First-principles data

## Na₂Te₅ [C2/m, No. 12]
r2SCAN results
remark: without LO-TO splitting
ω_max(Γ): 172 1/cm

## Cs₂GaScTe₄ [C2, No. 5]
PBEsol results
CBM effective mass: 0.57 m₀

## ordered Ta₀.₅Nb₀.₅WP₂ [P6̄m2, No. 187]
PBEsol results
electrical resistivity at 300 K: 14.9 μΩ·cm

## Si₄TaTi₂W [Pmm2, No. 25]
SevenNet-l3i5 (machine-learned potential) results
compression modulus: 151 GPa

## CuGaHf₄ [I422, No. 97]
HSE06 results
second-order elastic constant C33: 171.8 GPa
second-order elastic constant C44: 33.94 GPa
Voigt-Reuss-Hill Poisson ratio ν_VRH: 0.331
longitudinal wave speed cL in a polycrystal: 3.844 km/s
transverse acoustic velocity vT in polycrystalline form: 1.933 km/s
Debye temperature derived from elastic moduli: 240.7 K

## Ag₂GeHgSe₄ [I4̄2m, No. 121]
PBEsol results
second-order elastic constant C44: 21.14 GPa
Voigt-Reuss-Hill Poisson ratio ν_VRH: 0.381
longitudinal wave speed cL in a polycrystal: 3.423 km/s
transverse acoustic velocity vT in polycrystalline form: 1.502 km/s
Debye temperature derived from elastic moduli: 170.8 K

## Ti2NbMg [P4/mmm]
r2SCAN results
mean atomic volume: 18.6 Å3/atom

## S₄Se₂Ti₃ [C2/m, No. 12], under 4 GPa
r²SCAN+D3(BJ) results
cell length a: 5.875 Å
lattice parameter b: 10.18 Å
c lattice constant: 5.543 Å
density ρ: 4.308 g cm⁻³
⟨dNN⟩: 2.413 Å
shortest bond length from Se to its first coordination sphere: 2.502 Å

## Cl₆Cu₂Ra [Immm, No. 71]
PBEsol results
mean atomic volume: 23.9 Å3/atom

## AgAlPbTe₃ [Cm, No. 8]
r2SCAN results
hole effective mass mh* harmonically averaged over directions: 0.546 m₀

## CdHe2TiF6 [Fm-3m]
SevenNet-l3i5 (machine-learned potential) results
mean atomic volume: 14.1 Å3/atom

## ordered Mg₀.₅Zn₀.₅S [R3̄m, No. 166]
r2SCAN results
mean atomic volume: 22.7 Å3/atom

## CoIn₄ [I4/mmm, No. 139]
HSE06 results
DOS near EF (about ±0.2 eV): 0.407 states/eV per atom

## C₅MoNbW₃ [P3m1, No. 156]
PBEsol results
electrical resistivity at 300 K: 21.7 μΩ·cm

## InLiO₄Zn₂ [I4̄2m, No. 121]
r2SCAN results
formation enthalpy: -1.77 eV atom⁻¹

## CdLiNbPt [F4̄3m, No. 216]
LDA results
frequency of the lowest Γ-point optical mode (negative values denote imaginary frequencies): 175.8 1/cm

## MgCuAs [P63/mmc]
PET-OMAD-S (machine-learned potential) results
second-order elastic constant C44: 28.24 GPa
Voigt-Reuss-Hill Poisson ratio ν_VRH: 0.281
longitudinal wave speed cL in a polycrystal: 4.913 km/s
transverse acoustic velocity vT in polycrystalline form: 2.710 km/s
Debye temperature derived from elastic moduli: 350.6 K

## O₆PbTeTi [P312, No. 149]
LDA results
remark: doubtful: it includes the strain energy of another functional's geometry
formation enthalpy: -2.11 eV atom⁻¹

## Ba2CrSbSO5 [I4mm]
SevenNet-0 (machine-learned potential) results
compression modulus: 114 GPa

## Si3As4 [Fd-3m]
LAK results
mean atomic volume: 20.3 Å3/atom

## LaLi₂NaSb₂ [P3̄m1, No. 164]
PET-OMat-S (machine-learned potential) results
remark: without LO-TO splitting
ω_max(Γ): 335 1/cm

## BaMg2O3 [Immm], +0.8% biaxial strain in the (100) plane
PET-OMat-S (machine-learned potential) results
lattice thermal conductivity at room temperature, averaged over x, y and z: 7.278 W m-1 K-1
Tr(κL)/3 at room temperature with zero isotopic mass variance: 7.388 W m-1 K-1

## Ag₅Zr [P4/mmm, No. 123]
EAM (force field) results
compression modulus: 99 GPa

## Ag₃Ga [Pm3̄m, No. 221]
HSE12 results
frequency of the lowest Γ-point optical mode (negative values denote imaginary frequencies): 87.65 1/cm